## Nb1 S8 V1 W2 in Pmm2
PBE+D3(BJ) results
near-Fermi-level density of states (DOS, window half-width ≈ 0.4 eV): 0.317 states/eV per atom
spin polarisation in the vicinity of the Fermi level: -13.21 %
largest local spin magnetic moment μ_spin: 0.661 μB

## Fe2TeSe in P-6m2, at 3 GPa
GGA-PBEsol results
near-Fermi-level density of states (DOS, window half-width ≈ 0.4 eV): 1.178 states/eV per atom
spin polarisation in the vicinity of the Fermi level: -31.41 %
largest local spin magnetic moment μ_spin: 2.731 μB

## Co1 Rh1 in R-3m
r²SCAN results
near-Fermi-level density of states (DOS, window half-width ≈ 0.4 eV): 1.230 states/eV per atom
largest local spin magnetic moment μ_spin: 2.064 μB

## selenospinel CuRh2Se4, +1.6% biaxial strain parallel to (001), zero out-of-plane strain
GGA-PBEsol results
near-Fermi-level density of states (DOS, window half-width ≈ 0.4 eV): 0.458 states/eV per atom
strain energy: 6.640 meV/atom
mean in-plane stress (negative in compression): 3.401 GPa

## Cd1 Mg14 Sb1 in P-6m2
GGA-PBE results
near-Fermi-level density of states (DOS, window half-width ≈ 0.4 eV): 0.411 states/eV per atom

## HfZrN in Pm, -0.75% biaxial strain in the (001) plane
optB88-vdW results
near-Fermi-level density of states (DOS, window half-width ≈ 0.4 eV): 0.494 states/eV per atom

## TiFeH2 in Cmmm
GGA-PBE results
near-Fermi-level density of states (DOS, window half-width ≈ 0.4 eV): 0.562 states/eV per atom
largest local spin magnetic moment μ_spin: 1.192 μB

## Al4 In2 N5 Sb1 in P3m1, under 1 GPa pressure
SCAN results
near-Fermi-level density of states (DOS, window half-width ≈ 0.4 eV): 0.107 states/eV per atom

## Al6 Ta5 Ti1 in P2/m, under 12 GPa pressure
GGA-PBE results
near-Fermi-level density of states (DOS, window half-width ≈ 0.4 eV): 0.461 states/eV per atom

## Au1 Bi1 in P4/mmm
rSCAN results
near-Fermi-level density of states (DOS, window half-width ≈ 0.4 eV): 0.409 states/eV per atom

## Cd3 S2 Te1 in C2/m
GGA-PBE results
near-Fermi-level density of states (DOS, window half-width ≈ 0.4 eV): 0.140 states/eV per atom

## Al2 In4 N3 Sb3 in Cm
DFT-LDA results
remark: doubtful
near-Fermi-level density of states (DOS, window half-width ≈ 0.4 eV): 0.230 states/eV per atom

## Al2 Cu1 O4 in Fd-3m
DFT-LDA results
near-Fermi-level density of states (DOS, window half-width ≈ 0.4 eV): 0.522 states/eV per atom
spin polarisation in the vicinity of the Fermi level: -57.58 %
largest local spin magnetic moment μ_spin: 0.630 μB

## Nb1 Se5 Ta1 in P2/m
DFT-LDA results
near-Fermi-level density of states (DOS, window half-width ≈ 0.4 eV): 0.613 states/eV per atom

## Al1 C4 Nb6 Si1 in P-6m2
TPSS results
near-Fermi-level density of states (DOS, window half-width ≈ 0.4 eV): 0.382 states/eV per atom

## Nb1 O4 V1 in Cmmm
GGA-PBE results
remark: not the ground state; doubtful
near-Fermi-level density of states (DOS, window half-width ≈ 0.4 eV): 0.668 states/eV per atom

## Hf1 Nb1 O8 Ti2 in Cmmm, fixed HfTi2VO8 cell
r²SCAN results
remark: doubtful
near-Fermi-level density of states (DOS, window half-width ≈ 0.4 eV): 0.349 states/eV per atom

## Mo2 Se8 Ta1 W1 in Pmm2, (010) plane strained biaxially by +2%
GGA-PBE results
remark: doubtful
near-Fermi-level density of states (DOS, window half-width ≈ 0.4 eV): 0.260 states/eV per atom

## TiTa7Al2C6 in P3m1, -1.5% biaxial strain in the (0001) plane
AM05 results
near-Fermi-level density of states (DOS, window half-width ≈ 0.4 eV): 0.252 states/eV per atom

## C2 Si1 Ta1 in P3m1, [0001] axis strained uniaxially by +0.75%
GGA-PBE results
near-Fermi-level density of states (DOS, window half-width ≈ 0.4 eV): 0.360 states/eV per atom
strain energy: 0.667 meV/atom
uniaxial stress σ (positive in tension): 2.311 GPa

## Hf3 N6 Nb2 Zr1 in P3m1
GGA-PBE results
near-Fermi-level density of states (DOS, window half-width ≈ 0.4 eV): 0.343 states/eV per atom

## N2 Nb1 Ti1 in P4/mmm
DFT-LDA results
near-Fermi-level density of states (DOS, window half-width ≈ 0.4 eV): 0.453 states/eV per atom

## Co3 Ni2 Si10 in Immm
r²SCAN results
near-Fermi-level density of states (DOS, window half-width ≈ 0.4 eV): 0.197 states/eV per atom

## Pd1 Te4 Ti1 in P2/m
rVV10 results
near-Fermi-level density of states (DOS, window half-width ≈ 0.4 eV): 0.621 states/eV per atom